When the (010) surface of RhPtGe2 [Pmn21] (slab thickness = 5.5 Å) is calculated with r2SCAN+SOC, the work function is 4.8 eV.
When a (10-10) film of MgRh2 (about 13 Å thick, with Cd for the outermost Mg) is calculated with r2SCAN, the work function is 4.4 eV.
When a neutral vacant Mo site (next to 5 S and 1 Te) in a sheet of Mo4S5Se2Te (36-site supercell) is calculated with SOGGA (remark: doubtful), the work function is 5.0 eV.
We ran optPBE-vdW on the (10-10) surface of LaCoZn [P-62m] (slab thickness = 12.1 Å) and found that its work function is 3.1 eV.
When the (010) surface of ScZr2Au6 [C2/m] (slab thickness = 23.0 Å) is calculated with HSE06, the work function is 4.5 eV.
We ran SG4 on the (100) surface of ScRhAu2 [I-4m2] (4.0 Å film) and found that its work function is 4.2 eV.
When the (010) surface of YSc5S6 [C2/m] (11.0 Å film) is calculated with AM05, the work function is 2.7 eV.
We ran MS1 on the (001) surface of La2AsSe [I41/amd] (slab thickness = 6.1 Å) (remark: doubtful) and found that its work function is 2.6 eV.
When the (100) surface of SmRh2B2C [I4/mmm] (slab thickness = 3.8 Å) is calculated with PBEsol, the work function is 4.0 eV.
We ran r2SCAN on a (001) film of Pt2Cu (about 11 Å thick, with Al for the outermost Pt) and found that its work function is 4.6 eV.
We ran HSE06 on the (110) surface of VRuRhZn [F-43m] (slab thickness = 8.4 Å) and found that its work function is 4.6 eV.
When a neutral vacant Ga site (next to 1 In, 1 Se and 2 Te) in a sheet of In2Ga2Se3Te (32-site supercell) is calculated with vdW-DF2 (remark: doubtful), the work function is 5.9 eV.
When the (001) surface of ZrNb2Mo2 [Cmcm] (slab thickness = 9.3 Å) is calculated with HSE06, the work function is 4.6 eV.
We ran r2SCAN on the (101) surface of Rh2CuAl3 [P4/mmm] (slab thickness = 11.2 Å) and found that its work function is 4.1 eV.
When the (10-10) surface of Ru5Rh [R32] (slab thickness = 5.4 Å) is calculated with PBEsol, the work function is 4.6 eV.
When the (001) surface of RuBiO4 [P21/c] (3.7 Å film) is calculated with LDA, the work function is 5.1 eV.
When the (100) surface of Rh2Pd [I4/mmm] (4.0 Å film) is calculated with BLYP, the work function is 4.4 eV.
When the (110) surface of MgZrIrIn [F-43m] (slab thickness = 6.9 Å) is calculated with PBEsol, the work function is 3.9 eV.
When a (110) film of TiW2Mn (about 9 Å thick, with Nb for the outermost Ti) is calculated with r2SCAN (remark: doubtful), the work function is 4.8 eV.
We ran r2SCAN+SOC on the (110) surface of Y5IrZn4 [P4/mmm] (slab thickness = 9.9 Å) and found that its work function is 3.5 eV.
We ran r2SCAN on a (10-11)-oriented slab of AuAg4 (~10 Å thick ({733} of the parent cubic lattice)) and found that its work function is 4.3 eV.
When the (100) surface of Hf2Ti4In3 [C2/m] (slab thickness = 20.7 Å) is calculated with HSE06, the work function is 3.9 eV.
We ran r2SCAN on a (110)-oriented slab of IrCoAl2 (with a thickness of about 10 Å) (remark: doubtful) and found that its work function is 5.0 eV.
When the (001) surface of VMoRu [P4/nmm] (9.2 Å film) is calculated with SOGGA, the work function is 4.1 eV.